Calculated properties

According to RPBE ΔSCF on r²SCAN+rVV10 geometries, a Cl atom (bonded to 3 Ir of the surface) of reacted Si2Cl6 (split into Cl2Si (on Ir), Cl3Si (on Ir) and Cl (on Ir)) on clean (111) surface of iridium (θ = 0.98 nm⁻²) (remark: not checked against measurements; other products may be lower) has a Cl 2p3/2 BE shift (after adding the work function of the surface without adsorbates, reference: Cl attached to Si in Si2Cl6 vapor) of -2.20 eV.
At the DFT-r2SCAN level, an O atom (bonded to 2 In, 1 Ga and 1 Zn; 2.51 Å from the defect) at an O vacancy (charge 0; the missing O was bonded to 3 In and 1 Zn; nearest metals Zn at 1.5 Å, In at 2.0 Å, In at 2.4 Å, In at 2.7 Å and In at 3.4 Å) in amorphous In-Ga-Zn oxide (In:Ga:Zn = 3:1:2) (remark: not checked against measurements; a learned potential made the glass; includes a lasting rearrangement of the glass; with the core hole its sign may differ) shows an initial-state O 1s core-level binding energy shift relative to the O average in the defect-free film of 0.30 eV and an initial-state O 1s core-level binding energy shift relative to the same atom in the defect-free structure of 0.32 eV.
According to DFT-r2SCAN, a Zn atom (bonded to 4 O; 2.76 Å from the defect) at interstitial H (charge -1; as a hydroxyl; nearest metals Ga at 2.6 Å, Ga at 2.7 Å, Zn at 2.8 Å, In at 2.9 Å and In at 3.0 Å) in amorphous InGaZnO4 of low density (5.53 g/cm³) (remark: not checked against measurements; a learned potential made the glass; metals trap two of the electrons, and in HSE06 such forms are almost never as stable as charge +1; includes a lasting rearrangement of the glass; without the cell's charged background, about 0.2 eV higher per unit of positive charge; with the core hole its sign may differ) has an initial-state Zn 1s core-level binding energy shift relative to the Zn average in the defect-free film of 0.29 eV and an initial-state Zn 1s core-level binding energy shift relative to the same atom in the defect-free structure of 0.07 eV.
According to RPBE on rescaled r²SCAN geometries, the substitutional-interstitial Cl-H pair (Cl on the Cu site) in copper (No. 225) (4.03 Å pair in a 108-site cell, 1 host atom common to both first shells, H–Cu coordination number 6) (remark: not checked against measurements) has a binding energy (positive for attraction) of -0.027 eV.
According to r²SCAN+rVV10 on rescaled rev-vdW-DF2 geometries, Zn in place of one Si atom 2.6 Å below the Si-terminated MnP-type RhSi(011) surface (axes b < a < c) (remark: the same calculation in rev-vdW-DF2 missed its lab check on pure metals) has a substitutional energy of Zn at the Si site (μ_Zn and μ_Si from the pure solids) of 1.58 eV and an impurity segregation energy, E(this site) − E(same site type 4.2 Å deep) of 0.03 eV.
According to scalar-relativistic ωB97M-V, an isolated pair of neutral Sc and Ga atoms (lowest electronic state found, head-on collision, by centre-of-mass energy) (remark: not checked against measurements) has a turning-point distance for a collision energy of 1000 eV of 0.523 Å and a turning-point distance for a collision energy of 3000 eV of 0.3585 Å.
At the unimolecular rate theory on PBE0-D3(BJ) level, gaseous Al(N(CH3)2)F2 (partial pressure 10 Pa in 100 Pa of N2) (remark: the same calculation in ωB97M-V missed its lab check on main-group rates) shows a log10 k_uni (k_uni in s⁻¹, summed over all one-step decomposition channels) at 100 °C of -9.0, a log10 k_uni (k_uni in s⁻¹, summed over all one-step decomposition channels) at 200 °C of -4.3, a log10 k_uni (k_uni in s⁻¹, summed over all one-step decomposition channels) at 300 °C of -1.2, a log10 k_uni (k_uni in s⁻¹, summed over all one-step decomposition channels) at 400 °C of 1.0 and a T(k_tot = 0.01 s⁻¹) for one-step unimolecular decomposition of 270 °C.
At the r²SCAN ΔSCF on r²SCAN+rVV10 geometries level, a Si atom (in H6NSi2; bonded to 3 H and N; one of 2 alike) of reacted trisilylamine (split into SiH3 (on O) and H6NSi2 (on Zr)) on pristine (-111) facet of m-ZrO2 (θ = 0.75 nm⁻²) (remark: not checked against measurements; other products may be lower) shows a Si 2p3/2 core-electron binding energy shift (ΔCEBE) relative to Si attached to 3 H and N in an isolated SiH3(NSi2H6) molecule of -1.36 eV, an initial-state part of the Si 2p3/2 shift (relative to Si bonded to 3 H and N in gaseous SiH3(NSi2H6)) of 0.03 eV and a final-state (screening) part of the Si 2p3/2 shift (relative to Si bonded to 3 H and N in gaseous SiH3(NSi2H6)) of -1.39 eV.
According to DFT-PBEsol, the band of the scissor of NH2 bonded to Hf and N (one mode per cell) at the reacting site after the step O-HfCl3* + N2H4 → O-HfCl2(NHNH2)* + HCl (earlier: HfCl4 binds at O-H and loses Cl as HCl) on hydroxylated (101) face of α-cristobalite SiO2 with 4.9 OH nm⁻² present as single silanols (cell area 1.6 nm²) (remark: not checked against measurements; the product may have lower forms; rough, from few k-points) has an IR band intensity per simulation cell (sum over both field directions parallel to the surface) of 17 km/mol.
According to detailed balance with unit sticking on rev-vdW-DF2, I* on Rh(111) (remark: this method missed its lab check on binding energies) has a log10 of the desorption rate constant in s⁻¹ at 200 °C of -21.5, a log10 of the desorption rate constant in s⁻¹ at 300 °C of -15.3 and a log10 of the desorption rate constant in s⁻¹ at 400 °C of -10.9.
According to r²SCAN-D4//ωB97X-D3(BJ), the gas-phase electron-impact dissociative ionization e + WBr2 → WBr⁺ + Br + 2e (remark: not checked against measurements) has a thermodynamic threshold energy at 0 K of 11.80 eV.
According to dielectric-dependent range-separated hybrid r²SCAN, a double Se vacancy on adjacent sites of the same plane in free-standing monolayer 1T-ZrSe2 (remark: a shallow level, mostly set by the cell's size; depends on the cell's size; such values missed their lab check) has a (0/+) defect level above the top of the valence band of 1.35 eV, a donor ionization energy (0/+) of 0.47 eV and a Fermi-level position of the +1/0 charge-state transition, with the vacuum level as zero of -5.14 eV.
At the G0W0 from r²SCAN + r²SCAN relaxation energies level, a Hf-on-Al substitution in alpha-alumina (remark: spin-orbit coupling matters here, and is left out; less sure for a partly filled d or f shell; a charge may not be stable; the host's gap may be too narrow; not converged with the cell's size; not checked against measurements) shows a (2−/−) defect level above the top of the valence band of 8.79 eV.
At the r²SCAN + one-dimensional multiphonon theory with HSE06 coupling level, a C-on-O substitution in monoclinic gallium oxide (O site, CN = 4 (Ga), d_avg = 2.01 Å, M = 1 μB (q = -1), 0 μB (q = -2), metastable at q = -1) (remark: other routes probably dominate; such values missed their lab check badly, and real capture can be far faster) shows an electron capture cross section by direct multiphonon emission at 300 K for the defect in charge state -1 of 1e-21 cm².
According to r²SCAN+rVV10, Ru(0001) with a 1 ML pseudomorphic W cap (remark: the added element's arrangement is assumed) has a work function Φ of 5.53 eV.
At the DFT-r2SCAN level, an O atom (bonded to 1 In, 1 Ga and 1 Zn; to 2 In, 1 Ga and 1 Zn without the defect; 2.42 Å from the defect) at interstitial H (charge +1; as a hydroxyl; nearest metals In at 2.6 Å, In at 2.6 Å, In at 2.7 Å, In at 2.8 Å and Zn at 3.5 Å) in amorphous In-Ga-Zn-O (In:Ga:Zn = 5:1:6) (remark: such values missed their lab check; a learned potential made the glass; includes a lasting rearrangement of the glass) shows a NQCC C_Q for ¹⁷O of 5.18 MHz and an EFG asymmetry parameter η of 0.17.